NiAuSn2 in P-3m1, no. 164; DFT-LDA; volume per atom: 19 Å^3/atom
Ca2LaY in P4mm, no. 99; DFT (PBEsol); enthalpy of formation: 0.0 eV atom⁻¹
LaPd3Au2 in P6/mmm, no. 191; HISS; density of states within about 0.2 eV of the Fermi energy: 0.223 states/eV per atom
LuAlB2O6 in R-3, no. 148; DFT (PBEsol) (remark: doubtful); hole effective mass (harmonic mean over directions): 1.272 m_0